Calculations on GaCuTi6 (space group P4/mmm) with r2SCAN meta-GGA (remark: metallic, and in good metals electrons carry most of the heat) yield a bulk over shear modulus of 2.11, a longitudinal sound speed of 5.84 km/s, a transverse sound speed of 3.15 km/s, a mean sound speed of 3.51 km/s, a Debye temperature of 416 K and a minimum lattice thermal conductivity of 1.1 W/(m K). Calculations on GaRhRuCr (space group F-43m) with r2SCAN meta-GGA (remark: metallic, and in good metals electrons carry most of the heat) yield a bulk over shear modulus of 1.73, a longitudinal sound speed of 6.33 km/s, a transverse sound speed of 3.62 km/s, a mean sound speed of 4.02 km/s, a Debye temperature of 505 K and a minimum lattice thermal conductivity of 1.3 W/(m K). Calculations on Ag2SrGeF8 (space group P2/m) with r2SCAN meta-GGA yield a bulk over shear modulus of 2.93, a longitudinal sound speed of 3.65 km/s, a transverse sound speed of 1.77 km/s, a mean sound speed of 1.99 km/s, a Debye temperature of 242 K and a minimum lattice thermal conductivity of 0.67 W/(m K). With r²SCAN+rVV10, we obtain for Ag2Ba2TeSe2 (space group C2/m) a bulk over shear modulus of 2.42, a longitudinal sound speed of 3.27 km/s, a transverse sound speed of 1.69 km/s, a mean sound speed of 1.89 km/s, a Debye temperature of 178 K and a minimum lattice thermal conductivity of 0.37 W/(m K). With r2SCAN meta-GGA, we obtain for InTa4C3 (space group P6_3/mmc) (remark: metallic, and in good metals electrons carry most of the heat) a bulk over shear modulus of 1.66, a longitudinal sound speed of 5.63 km/s, a transverse sound speed of 3.25 km/s, a mean sound speed of 3.61 km/s, a Debye temperature of 454 K and a minimum lattice thermal conductivity of 1.2 W/(m K). Calculations on Sn3S4 (space group C2/m) with r²SCAN+rVV10 yield a bulk over shear modulus of 1.87, a longitudinal sound speed of 3.78 km/s, a transverse sound speed of 2.11 km/s, a mean sound speed of 2.35 km/s, a Debye temperature of 242 K and a minimum lattice thermal conductivity of 0.53 W/(m K). With r2SCAN meta-GGA, we obtain for WMgGdNaO6 (space group P2_1) a bulk over shear modulus of 1.83, a longitudinal sound speed of 5.88 km/s, a transverse sound speed of 3.30 km/s, a mean sound speed of 3.67 km/s, a Debye temperature of 484 K and a minimum lattice thermal conductivity of 1.4 W/(m K). With r²SCAN+rVV10, we obtain for InGe2Te3 (space group Immm) (remark: metallic, and in good metals electrons carry most of the heat) a bulk over shear modulus of 1.81, a longitudinal sound speed of 3.63 km/s, a transverse sound speed of 2.05 km/s, a mean sound speed of 2.28 km/s, a Debye temperature of 225 K and a minimum lattice thermal conductivity of 0.47 W/(m K).